{"formula": "Ta28HgTe4Se4", "sg": "P4mm, #99", "xc": "r2SCAN+rVV10", "net magnetization [μB/atom]": 0.00}